With PET-OMat-S (machine-learned potential), we obtain for rhombohedral Li₂GeTeO₆ [R3] (ε_biax = -1% in the (112̄0) plane) a volume of 9.6 Å3/atom.
With BLYP, we obtain for CdHgS2 [R3m] a volume of 28.2 Å3/atom.